DFT results

With DFT (r2SCAN), we obtain for CsAuF6 (F-43m, cubic) (anion: F) a hydrolysis energy (forming HF) of -1.56 eV per H₂O.
With r2SCAN+rVV10, we obtain for PbThF6 (Pmc21, orthorhombic) a hydrolysis energy (forming HF) of 1.07 eV per H₂O.
Calculations on Cs3W5S10F3 (P-1, triclinic) (anion: F) with r2SCAN+rVV10 yield a hydrolysis energy (forming HF) of -0.25 eV per H₂O.
Calculations on NaMnF4 (C2/m) (anion: F) with r2SCAN+rVV10 yield a hydrolysis energy (forming HF) of 0.30 eV per H₂O.